Simulation summary

transition-state theory on rev-vdW-DF2//r2SCAN+rVV10 gives the reaction MoCl5 → MoCl4* + Cl* at a full inhibitor layer of butylphosphonic acid (bound by BuPO3H2 → PC4H10O3* + ½ H2; 5.6 per nm²) on clean TiN(100) surface (1.78 nm² supercell, gas pressure 10 Pa) (remark: not checked against measurements; a surface atom is drawn up, over an unknown barrier; from a constrained structure, not a true saddle; with estimated vibrations) a log10 of the reaction probability per collision (400 °C) of -47.0.
transition-state theory with Eckart tunneling on ωB97M-V//ωB97X-D3(BJ) predicts that the gas-phase ligand exchange Mo(CH2CHCH2)Cp(CO)2 + BH3 → MoHCp(CO)2 + BH2CH2CHCH2 (remark: not checked against measurements) has a log10 of the reaction probability per collision (100 °C, high-pressure limit) of -14.8, a log10 of the reaction probability per collision (200 °C, high-pressure limit) of -11.1, a log10 of the reaction probability per collision (300 °C, high-pressure limit) of -9.0 and a log10 of the reaction probability per collision (400 °C, high-pressure limit) of -8.1.
transition-state theory on r2SCAN+rVV10 predicts that the reaction RuO4 → RuO3* + O* at a full inhibitor layer of ethanol (bound by EtOH → C2H5O* + ½ H2; 5.7 per nm²) on clean Ru(0001) (1.57 nm² supercell, gas pressure 10 Pa) (remark: not checked against measurements; a higher saddle may lie on the way; from a constrained structure, not a true saddle; the inhibitors move aside, over an unknown barrier; with estimated vibrations) has a log10 of the reaction probability per collision (250 °C) of 0.0.
transition-state theory on r2SCAN+rVV10 predicts that the reaction O-H* + MoO2Cl2 → O-MoO2Cl* + HCl at a full inhibitor layer of (dimethylamino)trimethylsilane (bound by SiMe3(NMe2) + H* → SiC3H9* + C2H7N; 3.0 per nm²), less one molecule per cell, on hydroxylated ZrO2(-111) in the monoclinic phase, with 4.5 bridging OH/nm² (1.33 nm² supercell, gas pressure 10 Pa) (remark: not checked against measurements; from a constrained structure, not a true saddle; the products lie above the transition state; with estimated vibrations) has a log10 of the reaction probability per collision (400 °C) of 0.0.
transition-state theory on optB88-vdW//r2SCAN+rVV10 gives the reaction SiH3(NiPr2) → SiH2(NiPr2)* + H* (SiH3(NiPr2) = (diisopropylamino)silane) at a full inhibitor layer of (dimethylamino)trimethylsilane (bound by SiMe3(NMe2) → SiC5H14N* + ½ H2; 2.0 per nm²) on bare W(110) (1.48 nm² cell, gas at 10 Pa) (remark: not checked against measurements; an unconfirmed saddle; the inhibitors move aside, over an unknown barrier; with estimated vibrations) a log10 of the reaction probability per collision (250 °C) of 0.0.
transition-state theory on rev-vdW-DF2//r2SCAN+rVV10 gives the reaction Mo(C6H6)2 → C12H11Mo* + H* (by C-H scission) at a full inhibitor layer of acetic acid (bound by AcOH → C2H3O* + O* + ½ H2; 3.9 per nm²), less one molecule per cell, on bare Mo(110) (1.54 nm² cell, gas at 10 Pa) (remark: not checked against measurements; a spectator ligand has slipped on or left its metal; a structure isn't fully relaxed; an unconfirmed saddle; the inhibitors move aside, over an unknown barrier; with estimated vibrations) a log10 of the reaction probability per collision (250 °C) of 0.0.
transition-state theory on rev-vdW-DF2//r2SCAN+rVV10 predicts that the reaction O-H* + Mo(NtBu)2(NMe2)2 → O-Mo(NtBu)2(NMe2)* + HNMe2 (Mo(NtBu)2(NMe2)2 = bis(tert-butylimido)bis(dimethylamido)molybdenum) at a full inhibitor layer of (dimethylamino)trimethylsilane (bound by SiMe3(NMe2) + H* → SiC3H9* + C2H7N; 2.7 per nm²), less one molecule per cell, on a-Al2O3 (7.2 OH/nm²) (1.11 nm² supercell, gas pressure 10 Pa) (remark: not checked against measurements; from a constrained structure, not a true saddle; one patch of a glass that a learned potential made; the slab has a lower form; the true top may be higher; with estimated vibrations) has a log10 of the reaction probability per collision (250 °C) of -10.6.
transition-state theory on r2SCAN+rVV10 gives the reaction N-H* + HfI4 → N-HfI3* + HI on a-Si3N4 surface bearing 4.3 NH2 groups and 4.3 NH groups per nm² (1.16 nm² supercell, gas pressure 10 Pa) (remark: this method missed its lab check on sticking probabilities; its edge-sharing tetrahedra may be unusually reactive; one patch of a glass that a learned potential made; the slab has a lower form) a log10 of the reaction probability per collision (250 °C) of 0.0.